the reaction SiH3CH3* → SiH2CH3* + H* on Ni-terminated δ-Ni2Si(100) (axes b < a < c) precovered with 13.4 Si per nm², 1.05 nm² cell | rev-vdW-DF2 (remark: this method missed its lab check on clean surfaces' barriers; the surface itself rearranges) | forward activation barrier from the adsorbed reactant 0.59 eV | activation barrier for the back reaction starting from separately adsorbed products 1.87 eV | apparent activation energy relative to the gas-phase reactant 0.20 eV
decomposition of surface-bound CH3CH2CH2 to surface-bound CH3CH2CH and hydrogen adatom on Rh(100) | harmonic transition-state theory on rev-vdW-DF2 (remark: this method missed its lab check on barriers) | log10 of the rate constant of the forward reaction in s⁻¹ at 200 °C 11.1 | log10 of the rate constant of the forward reaction in s⁻¹ at 300 °C 11.5 | log10 of the rate constant of the forward reaction in s⁻¹ at 400 °C 11.8 | lg(k_rev/s⁻¹) at 300 °C, site-normalised, unit coverages 7.3
amorphous In-Zn-O with In:Zn = 2:1, In atom (bonded to 5 O; 3.96 Å from the defect) at interstitial H (charge -1; as H on metal; nearest metals Zn at 1.6 Å, Zn at 2.4 Å, In at 2.7 Å, In at 3.3 Å and In at 3.4 Å) | LAK on r²SCAN geometries (remark: such values missed their lab check, which had only other elements; a learned potential made the glass; usually not the lowest form at this charge) | quadrupole coupling constant C_Q of ¹¹⁵In -227 MHz
amorphous Ga-Zn-O with Ga:Zn = 5:1, Ga atom (bonded to 4 O; 3.02 Å from the defect) at an O vacancy with one H 2.2 Å away (charge -1; as H on metal; the missing O was bonded to 2 Ga and 1 Zn; the metals nearest to the vacant site are Ga at 1.4 Å, Ga at 1.6 Å, Zn at 2.4 Å, Ga at 2.7 Å and Zn at 3.1 Å) | LAK on r²SCAN geometries (remark: such values missed their lab check; a learned potential made the glass; metals trap two of the electrons) | ⁷¹Ga quadrupole coupling constant (C_Q) -6.4 MHz
the reaction SiCl4* → SiCl3* + Cl* on Si-terminated Mo3Si(110) precovered with 8.9 C per nm², 1.35 nm² cell | harmonic transition-state theory on RPBE//rev-vdW-DF2 (remark: the surface itself rearranges; may include a further rebuilding of the surface; a lower path may have been missed) | decadic logarithm of the reactive sticking coefficient at 300 °C in the absence of blocking by the layer -13.7
near-interface carbon interstitial in Al2O3/4H-SiC(0001), 3.6 Å into the 4H-SiC from interface 2, the C face, (000-1), of 4H-SiC against Al2O3, bonded to 1 C + 3 Si at charge +2, bonded to 1 C + 3 Si at charge -2 | DFT-HSE06 (remark: one site in one model) | net spin moment of the cell at charge 0 0.00 μB | C–C bond length, the shortest bond of the C atom, in charge state 0 1.386 Å | IAO charge on the carbon atom (q = 0) -0.73 e
C (space group Fd-3m), vanadium (V, which isn't a vacancy) on C's site, net spin 1 μB at charge 0 and 2 μB at charge -1 | HISS (remark: this method missed its lab check) | acceptor level (0/-1) above E_v 3.30 eV | acceptor level (0/-1) below E_c 2.72 eV
AlN (aluminum nitride) (space group P63mc, hexagonal), ordered B-for-Al substitution (1 per 8 Al sites), hexagonal wurtzite, P3m1-symmetric Al7BN8 cell with no net charge, stretched along [0001], free of lateral and shear stress | DFT-r2SCAN (remark: the structure may change to another form before the highest stress) | volume change at 11.6% tensile strain 8.3 % | volume change at 12.8% tensile strain 9.4 % | volume change at 13.4% tensile strain 10.0 % | volume change at 13.8% tensile strain 10.3 % | volume change at 14.1% tensile strain 10.3 %
gas-phase ligand exchange between MoHCl3 and BH3 to form MoH2Cl2 and BH2Cl | collision-limit rate theory on PW6B95-D3(BJ)//ωB97X-D3(BJ) (remark: not checked against measurements; no saddle was found, and the real rate may be far lower) | decadic logarithm of an upper limit on the reaction rate constant in cm³ per molecule per second at 100 °C in the high-pressure limit -14.4 | decadic logarithm of an upper limit on the reaction rate constant in cm³ per molecule per second at 200 °C in the high-pressure limit -13.0 | decadic logarithm of an upper limit on the reaction rate constant in cm³ per molecule per second at 300 °C in the high-pressure limit -12.1 | decadic logarithm of an upper limit on the reaction rate constant in cm³ per molecule per second at 400 °C in the high-pressure limit -11.5
OH-terminated amorphous SiO2 (4.1 OH nm⁻²), band of the O-H stretch of hydrogen-bonded OH bonded to Si (2 modes per cell) at the reacting site before the step O-H* + O-MoOCl3* → (O)2MoOCl2* + HCl (earlier: MoOCl4 binds at O-H and loses Cl as HCl), 1.5 nm² surface cell | rev-vdW-DF2 (remark: not checked against measurements; one small patch, and a learned potential made the glass) | absolute IR intensity A per cell (E-field perpendicular to the surface) 150 km/mol
Cl2 on clean Pt(111), coverage 0.94 per nm², reacted: split into 2 × Cl (on Pt), 1 Cl-Cl bond opened | RPBE (remark: the same calculation in r2SCAN+rVV10 missed its lab check) | reactive chemisorption energy, gas-phase reference (negative = exothermic) -1.88 eV
calcium-substituted bulk GaN in the graphite-like hexagonal phase (sheets held planar, 18.8% of cations substituted, compensated by removing 6.25% of the nitrogen), fully relaxed Ga39Ca9N45 supercell, one special quasi-random structure | r²SCAN+rVV10 (remark: not checked against measurements) | a lattice parameter 3.397 Å | unit-cell dimension along the c axis 4.759 Å